Calculated properties

HISS run on interstitial B near the interface of Si4O5N2 on Si(001), 0.5 Å into the amorphous Si4O5N2 from interface 2, bonded to 1 O + 2 Si at charge +1, bonded to 1 N + 1 O + 1 Si at charge -1 (remark: one site in one model; includes a wider rearrangement of the stack; its depth differs with its charge; the same calculation in HSE06 missed its lab check) finished: +1/-1 trap level above the silicon valence band edge = 1.38 eV
r²SCAN run on nitrogen vacancy (V_N) in the vicinity of the Si2N2O/Si(001) interface, 3.3 Å into the amorphous Si2N2O from interface 1, at a site bonded to 3 Si (remark: one site in one model; one charge is only metastable; the same calculation in HSE06 missed its lab check) finished: 0/-1 trap level above the silicon valence band edge = 0.82 eV
TASK run on N on O's site near the interface of SiO2 on Si(001), 0.5 Å into the amorphous SiO2 from interface 2, at a site bonded to 2 Si (remark: one site in one model; one charge is only metastable; the same calculation in HSE06 missed its lab check) finished: 0/-1 trap level above the silicon valence band edge = -0.05 eV
TASK run on an O vacancy with added H near the interface of Hf0.5Zr0.5O2/SiO2 on Si(001), 0.1 Å into the amorphous SiO2 from interface 2, the first interface of SiO2 with Hf0.5Zr0.5O2 (remark: one site in one model; a metastable level in HSE06; the passivant doesn't stay bonded at the defect; its depth differs with its charge; the same calculation in HSE06 missed its lab check) finished: +3/+2 trap level above the silicon valence band edge = 0.25 eV
TASK run on O interstitial near the Si(001) interface with HfO2, 0.9 Å into the amorphous HfO2 from interface 2, the lower (001) face of Si against HfO2, bonded to 1 Hf + 1 Si at charge 0, bonded to 1 Hf + 1 Si at charge -2 (remark: one site in one model; one charge is only metastable; its rebonding leaves an atom further out short of a bond; the defect moves or rebonds away from this site; the same calculation in HSE06 missed its lab check) finished: 0/-1 trap level above the silicon valence band edge = 3.19 eV
HISS run on O vacancy near the interface of HfO2/SiO2 on Si(001) (model 2), 0.6 Å into the amorphous SiO2 from interface 3, the second interface of SiO2 with HfO2, at a site bonded to 1 Hf + 1 Si (remark: one site in one model; a metastable level in HSE06; the same calculation in HSE06 missed its lab check) finished: +1/0 trap level above the silicon valence band edge = 0.18 eV
HSE run on nitrogen vacancy (V_N) in the vicinity of the Si3N4/Si(001) interface, 0.5 Å into the Si from interface 2, at a site bonded to 3 Si (remark: one site in one model; the carrier is trapped on other atoms nearby; its rebonding leaves an atom further out short of a bond; this method missed its lab check) finished: +1/0 trap level above the silicon valence band edge = 0.01 eV, (+1/0) charge transition level below the CBM of Si = 1.12 eV, ε(+1/0) − E_VBM, a-Si3N4 = 1.44 eV, depth of the (+1/0) defect level below the conduction band edge of amorphous Si3N4 = 3.00 eV
HISS run on missing Si atom close to the Al2O3/Si(001) heterointerface, 4.6 Å into the Si from interface 1, the upper (001) face of Si against Al2O3, at a site bonded to 4 Si (remark: one site in one model; a metastable level in HSE06; a nearby site is lower; a lower state of another sort isn't counted; includes a wider rearrangement of the stack; not converged with the cell's size; the same calculation in HSE06 missed its lab check) finished: 0/-1 trap level above the silicon valence band edge = 1.37 eV